{"formula": "ordered Mg0.5Zn0.5O", "sg": "P4/mmm, tetragonal", "case": "biaxially strained by +1.2% in the (001) plane", "xc": "MS2", "electron effective mass [m0]": 0.23}
{"formula": "hexagonal Na3Sb", "sg": "P63/mmc", "xc": "GLLB-SC", "electron effective mass [m0]": 0.15}
{"formula": "MgZn2S3", "sg": "I-4m2, tetragonal", "case": "lattice fixed to that of CdZn2S3", "xc": "revPBE", "electron effective mass [m0]": 0.21}
{"formula": "Na2Te", "sg": "Fm-3m, cubic", "case": "biaxially strained by -0.8% in the (001) plane", "xc": "DFT-PBEsol", "electron effective mass [m0]": 0.21}
{"formula": "ZnGeN2", "sg": "R-3m, rhombohedral", "xc": "rSCAN", "electron effective mass [m0]": 0.35}
{"formula": "cubic LiI", "case": "biaxially strained by +1.5% in the (001) plane", "xc": "DFT (LDA)", "electron effective mass [m0]": 0.58}
{"formula": "NaLi2Bi", "sg": "Fm-3m, cubic", "xc": "DFT (r2SCAN)", "electron effective mass [m0]": 0.26}
{"formula": "cubic BAs", "xc": "DFT-PBEsol", "electron effective mass [m0]": 0.29}